{"formula": "GaP", "case": "scandium replacing gallium", "xc": "r2SCAN", "nearest-neighbour Sc–P distance, charge state 0 [Å]": 2.49, "scandium displacement from the lattice site in the 0 charge state [Å]": 0.13}